DFT results

[DFT-PBE] fcc indium, Zn_In center, 1 in every 27 substituted: density of states within about 0.4 eV of the Fermi level = 0.478 states/eV per atom
[r2SCAN+rVV10] BiSb3Te6 in Cm (remark: doubtful: it includes the strain energy of another functional's geometry): energy of formation = -0.10 eV/atom
[SevenNet-0 (machine-learned potential)] CdZnSe2 in Cm, No. 8: energy of formation = -0.66 eV/atom
[DFT-PBEsol] L12 Co3Pt(1 1 1) surface, 6.2 Å slab: density of states within about 0.2 eV of the Fermi level = 1.293 states/eV per atom, spin polarisation near the Fermi level = -66.09 %, largest spin moment on one atom = 1.804 μB
[DFT-PBEsol] HfRu in Cmmm, No. 65, neutral H_i center, -2% biaxial strain in the (110) plane, 32-atom supercell: largest shift of a host atom = 0.116 Å
[MACE-MPA-0 (machine-learned potential)] ScAlIn2O6 in R3, No. 146: volume = 11.7 Å³/atom
[DFT-PBEsol] PdFe3(1 1 0) surface in Fm-3m, No. 225, 6.2 Å slab: mean distance to the nearest neighbour = 2.487 Å, distance between the film's outermost nuclei = 4.165 Å, shortest distance between two atoms = 2.450 Å
[DFT (LDA)] Ti6CN5 in P-1, No. 2, neutral C_i center, supercell of 24 atoms: density of states within about 0.4 eV of the Fermi level = 0.390 states/eV per atom
[DFT-PBE] TaNb in P4/nmm, No. 129, Hf_Ta center (next to 4 Nb and 4 Ta), doped with 6.25% hafnium: lattice constant a = 3.323 Å, lattice constant c = 13.24 Å, mean distance from the doped site to its 8 nearest neighbours = 2.924 Å, change in volume per atom = 0.491 %
[DFT-PBEsol] NaMoSO(11-20) surface in R3m, No. 160, 6.1 Å slab (remark: doubtful: the gap is so narrow that the bands may be crossed or inverted): computed smallest direct gap = 0.361 eV
[PET-OMat-S+D3(BJ) (machine-learned potential)] WMoS3Se in Cm, No. 8: volume = 18.2 Å³/atom
[DFT-PBE] NaHFCl(11-20) surface in R3m, No. 160, 6.1 Å slab: distance between the film's outermost nuclei = 4.408 Å, shortest distance between two atoms = 1.016 Å
[DFT (LDA)] Cu2GeSe4(1 0 1) surface in I-42m, No. 121, 14.3 Å slab: density of states within about 0.2 eV of the Fermi level = 0.656 states/eV per atom
[PET-OMAD-S (machine-learned potential)] Si2GeSn in P-4m2, No. 115, P_Ge center, 1 in every 8 substituted: substitution energy = 0.29 eV
[rigid-ion Morse (force field)] ZnGe2O5 in Cmcm, No. 63: elastic Debye temperature = 600.7 K
[LDA (VWN)] NaLi7O4 in P-43m, No. 215 (remark: doubtful: it includes the strain energy of another functional's geometry): energy of mixing from Li2O and Na2O in the Fm-3m structure = 66.31 meV/atom